orthorhombic As2SSe2 [Immm] by MACE-MPA-0 (machine-learned potential) => maximum zone-centre vibrational frequency of the computational cell 241.6 1/cm
LaAg4 [I4/mmm] by PET-OMat-S (machine-learned potential) => maximum zone-centre vibrational frequency of the computational cell 183.9 1/cm
monoclinic SnPb3Se3S [Cm] by PET-OMat-S (machine-learned potential) => maximum zone-centre vibrational frequency of the computational cell 166.8 1/cm, energy of mixing ΔE_mix (reference states: Pb3SnS4 and Pb3SnSe4, both in space group C2/m) 4.735 meV per atom
monoclinic Si2Se2SO [C2] by DFT-PBEsol => maximum zone-centre vibrational frequency of the computational cell 972.9 1/cm, energy of mixing ΔE_mix (reference states: Si2S3O and Si2Se3O, both in space group C2) 1.777 meV per atom
In2TeSe [Cm] by MACE-MPA-0+D3(BJ) (machine-learned potential) => maximum zone-centre vibrational frequency of the computational cell 207.1 1/cm, energy of mixing ΔE_mix (reference states: InSe and InTe, both in space group R3m) 3.817 meV per atom
Cs2CdZnF6 [Fm-3m] by hybrid DFT (HSE06) => maximum zone-centre vibrational frequency of the computational cell 443.4 1/cm
orthorhombic germanium ditelluride [Pbcn] by DFT-PBEsol => maximum zone-centre vibrational frequency of the computational cell 155.0 1/cm
tetragonal AuCs5SOSe [P4mm] by r²SCAN+D4 => maximum zone-centre vibrational frequency of the computational cell 564.6 1/cm
orthorhombic Hg2AgBSe3S [Pmn2_1] by PET-MAD-S 1.6 (machine-learned potential) => maximum zone-centre vibrational frequency of the computational cell 599.1 1/cm, energy of mixing ΔE_mix (reference states: AgHg2BS4 and AgHg2BSe4, both in space group Pmn21) -4.628 meV per atom
orthorhombic Li4Cs2Br3Cl3 [I222] by DFT (r2SCAN) => maximum zone-centre vibrational frequency of the computational cell 382.1 1/cm, energy of mixing ΔE_mix (reference states: CsLi2Br3 and CsLi2Cl3, both in space group P-4m2) 4.432 meV per atom
monoclinic GaInSSe2 [Cc] by hybrid DFT (HSE06) => maximum zone-centre vibrational frequency of the computational cell 385.2 1/cm, energy of mixing ΔE_mix (reference states: Ga2SSe2 and In2SSe2, both in space group Imm2) -1.640 meV per atom
orthorhombic Sn2Rh2Ca [Fmmm] by PET-MAD-S 1.6 (machine-learned potential) => maximum zone-centre vibrational frequency of the computational cell 229.4 1/cm